DFT results

Formula & Space group & Case & Method & Remark & Result \\
\hline
D022 vanadium trialuminide & - & D022 structure & r2SCAN + Boltzmann transport & this method missed its lab check & phonon-limited resistivity at 373 K (along a) 44.6 μΩ cm; phonon-limited resistivity at 373 K (along c) 29.6 μΩ cm; phonon-limited resistivity at 373 K (averaged over directions) 38.2 μΩ cm \\
Au2 Nb1 & No. 191 & - & r2SCAN with spin–orbit coupling + Boltzmann transport & the same calculation in r2SCAN missed its lab check; the phonons aren't converged; the lattice has imaginary phonons at 295 K in one or more functionals & phonon-limited resistivity at 373 K (along a) 36.0 μΩ cm; phonon-limited resistivity at 373 K (along c) 22.9 μΩ cm; phonon-limited resistivity at 373 K (averaged over directions) 30.2 μΩ cm \\
Ti2AlN & P63/mmc & - & PBEsol + Boltzmann transport & the same calculation in r2SCAN missed its lab check & phonon-limited resistivity at 373 K (along a) 22.0 μΩ cm; phonon-limited resistivity at 373 K (along c) 29.7 μΩ cm; phonon-limited resistivity at 373 K (averaged over directions) 24.1 μΩ cm \\
YNi2Ge2 & I4/mmm & - & r2SCAN with spin–orbit coupling + Boltzmann transport & the same calculation in r2SCAN missed its lab check & phonon-limited resistivity at 373 K (along a) 37.5 μΩ cm; phonon-limited resistivity at 373 K (along c) 19.7 μΩ cm; phonon-limited resistivity at 373 K (averaged over directions) 28.8 μΩ cm \\
Au2 Si2 Y1 & No. 139 & - & RPBE + Boltzmann transport & the same calculation in r2SCAN missed its lab check & phonon-limited resistivity at 373 K (along a) 25.3 μΩ cm; phonon-limited resistivity at 373 K (along c) 22.9 μΩ cm; phonon-limited resistivity at 373 K (averaged over directions) 24.5 μΩ cm \\
Au1 Cu1 Sn1 & No. 139 & - & RPBE + Boltzmann transport & the same calculation in r2SCAN missed its lab check & phonon-limited resistivity at 373 K (along a) 15.6 μΩ cm; phonon-limited resistivity at 373 K (along c) 21.9 μΩ cm; phonon-limited resistivity at 373 K (averaged over directions) 17.2 μΩ cm \\
ZrNi2Si2 & I4/mmm & - & r2SCAN + Boltzmann transport & this method missed its lab check & phonon-limited resistivity at 373 K (along a) 20.6 μΩ cm; phonon-limited resistivity at 373 K (along c) 11.2 μΩ cm; phonon-limited resistivity at 373 K (averaged over directions) 16.1 μΩ cm \\
CrB-type VB & Cmcm & - & PBEsol + Boltzmann transport & the same calculation in r2SCAN missed its lab check & phonon-limited resistivity at 373 K (along a) 16.5 μΩ cm; phonon-limited resistivity at 373 K (along b) 11.0 μΩ cm; phonon-limited resistivity at 373 K (along c) 11.2 μΩ cm; phonon-limited resistivity at 373 K (averaged over directions) 12.4 μΩ cm \\
LiC6 & P6/mmm & - & PBEsol + Boltzmann transport & the same calculation in r2SCAN missed its lab check & phonon-limited resistivity at 373 K (along a) 3.86 μΩ cm; phonon-limited resistivity at 373 K (along c) 27.9 μΩ cm; phonon-limited resistivity at 373 K (averaged over directions) 5.41 μΩ cm \\
hexagonal tungsten carbide & No. 187 & - & RPBE + Boltzmann transport & the same calculation in r2SCAN missed its lab check & phonon-limited resistivity at 373 K (along a) 18.9 μΩ cm; phonon-limited resistivity at 373 K (along c) 18.5 μΩ cm; phonon-limited resistivity at 373 K (averaged over directions) 18.8 μΩ cm \\
C54 titanium digermanide & - & with a the shortest axis and c the longest & RPBE + Boltzmann transport & the same calculation in r2SCAN missed its lab check & phonon-limited resistivity at 373 K (along a) 19.4 μΩ cm; phonon-limited resistivity at 373 K (along b) 23.0 μΩ cm; phonon-limited resistivity at 373 K (along c) 20.2 μΩ cm; phonon-limited resistivity at 373 K (averaged over directions) 20.7 μΩ cm \\
D022 TaNi₃ & - & - & RPBE + Boltzmann transport & the same calculation in r2SCAN missed its lab check & phonon-limited resistivity at 373 K (along a) 12.2 μΩ cm; phonon-limited resistivity at 373 K (along c) 17.3 μΩ cm; phonon-limited resistivity at 373 K (averaged over directions) 13.5 μΩ cm \\
Pt2Al3 & P-3m1 & - & r2SCAN + Boltzmann transport & this method missed its lab check & phonon-limited resistivity at 373 K (along a) 6.59 μΩ cm; phonon-limited resistivity at 373 K (along c) 12.0 μΩ cm; phonon-limited resistivity at 373 K (averaged over directions) 7.76 μΩ cm \\
ZrIr & Cmcm & - & r2SCAN + Boltzmann transport & this method missed its lab check & phonon-limited resistivity at 373 K (along a) 9.39 μΩ cm; phonon-limited resistivity at 373 K (along b) 54.2 μΩ cm; phonon-limited resistivity at 373 K (along c) 18.6 μΩ cm; phonon-limited resistivity at 373 K (averaged over directions) 16.8 μΩ cm \\
Al3 Ru2 & No. 139 & - & PBEsol + Boltzmann transport & the same calculation in r2SCAN missed its lab check & phonon-limited resistivity at 373 K (along a) 8.63 μΩ cm; phonon-limited resistivity at 373 K (along c) 29.0 μΩ cm; phonon-limited resistivity at 373 K (averaged over directions) 11.3 μΩ cm \\
orthorhombic ScRuSi & - & - & r2SCAN + Boltzmann transport & this method missed its lab check; the mean free path is too short for Boltzmann transport to be reliable & phonon-limited resistivity at 373 K (along a) 170 μΩ cm; phonon-limited resistivity at 373 K (along b) 57.4 μΩ cm; phonon-limited resistivity at 373 K (along c) 89.2 μΩ cm; phonon-limited resistivity at 373 K (averaged over directions) 86.9 μΩ cm \\
C49 titanium disilicide & - & - & PBEsol + Boltzmann transport & the same calculation in r2SCAN missed its lab check & phonon-limited resistivity at 373 K (along a) 16.7 μΩ cm; phonon-limited resistivity at 373 K (along b) 45.0 μΩ cm; phonon-limited resistivity at 373 K (along c) 16.3 μΩ cm; phonon-limited resistivity at 373 K (averaged over directions) 20.9 μΩ cm \\
Au2 Be1 & No. 139 & - & r2SCAN + Boltzmann transport & this method missed its lab check & phonon-limited resistivity at 373 K (along a) 10.6 μΩ cm; phonon-limited resistivity at 373 K (along c) 10.5 μΩ cm; phonon-limited resistivity at 373 K (averaged over directions) 10.5 μΩ cm \\
hcp zinc & - & - & PBEsol + Boltzmann transport & - & phonon-limited resistivity at 373 K (along a) 6.64 μΩ cm; phonon-limited resistivity at 373 K (along c) 7.46 μΩ cm; phonon-limited resistivity at 373 K (averaged over directions) 6.89 μΩ cm \\
hexagonal close-packed lead & - & - & r2SCAN + Boltzmann transport & the phonons aren't converged; the lattice has imaginary phonons at 295 K in one or more functionals; the mean free path is too short for Boltzmann transport to be reliable & phonon-limited resistivity at 373 K (along a) 35.0 μΩ cm; phonon-limited resistivity at 373 K (along c) 31.5 μΩ cm; phonon-limited resistivity at 373 K (averaged over directions) 33.7 μΩ cm \\
B3 Ru2 & No. 194 & - & PBEsol + Boltzmann transport & the same calculation in r2SCAN missed its lab check & phonon-limited resistivity at 373 K (along a) 5.95 μΩ cm; phonon-limited resistivity at 373 K (along c) 11.4 μΩ cm; phonon-limited resistivity at 373 K (averaged over directions) 7.08 μΩ cm \\
YNi2Si2 & I4/mmm & - & r2SCAN + Boltzmann transport & this method missed its lab check & phonon-limited resistivity at 373 K (along a) 26.7 μΩ cm; phonon-limited resistivity at 373 K (along c) 14.9 μΩ cm; phonon-limited resistivity at 373 K (averaged over directions) 21.1 μΩ cm \\
Al5 Mo1 & No. 167 & - & PBEsol + Boltzmann transport & the same calculation in r2SCAN missed its lab check & phonon-limited resistivity at 373 K (along a) 26.3 μΩ cm; phonon-limited resistivity at 373 K (along c) 26.0 μΩ cm; phonon-limited resistivity at 373 K (averaged over directions) 26.2 μΩ cm \\
CuAu-type MgIn & - & - & r2SCAN + Boltzmann transport & this method missed its lab check & phonon-limited resistivity at 373 K (along a) 6.37 μΩ cm; phonon-limited resistivity at 373 K (along c) 7.78 μΩ cm; phonon-limited resistivity at 373 K (averaged over directions) 6.78 μΩ cm \\